First-principles data

At the r2SCAN+rVV10 level, the reaction MoCl5 → MoCl4* + Cl* at a full inhibitor layer of butanethiol (bound by BuSH → C4H9S* + H*; 0.7 per nm²) on amorphous SiO$_{2}$ dried to 1.4 free OH per nm², with strained Si atoms exposed (in-plane cell area 1.45 nm²) (remark: not checked against measurements; one patch of a glass that a learned potential made; the slab has a lower form) shows an E$_{TS}$ relative to the separated reactants of 0.00 eV, an activation barrier from the adsorbed state of 0.95 eV and a ΔE$_{r}$ for forming the adsorbed products from the non-interacting reactants of -1.32 eV.